a-Hf2Si2O5N2, reaction Hf-O + HF → Hf-F + H-O of one molecule with one Hf-O bond, at one 2.04 Å bond picked for a low transition state, with the attacked Hf bonded to 2 N and 3 O, and the leaving O to 3 Hf at angles of 100° and 143° to the bond, in the product by r2SCAN+rVV10 (remark: a learned potential made the glass; the attacked bond doesn't fully break) → Bader charge of the attacked Hf 2.61 e, Bader charge of the leaving O -1.34 e, Bader charge of the molecule's F -0.75 e, Bader charge of the transferred H 0.67 e